First-principles data

Ta2Co3Ru (R-3m) was studied in PBEsol (remark: doubtful: the cell and its end members may not have kept one structure), where its energy of mixing from TaCo2 and TaRu2 in the Fd-3m structure equals -3.624 meV/atom.
Within OFR2, RuCoTa (Imma) (remark: doubtful: it includes the strain energy of another functional's geometry) is found to have an energy of mixing from TaCo2 and TaRu2 in the Fd-3m structure of -8.358 meV/atom.